Calculated properties

## Sc3Te4 (Pbam), neutral missing Sc atom (site 2 of 2), 28-atom simulation cell
r²SCAN results
mean outward shift of the defect site's first shell of neighbours: 0.019 Å
largest shift of a host atom: 0.204 Å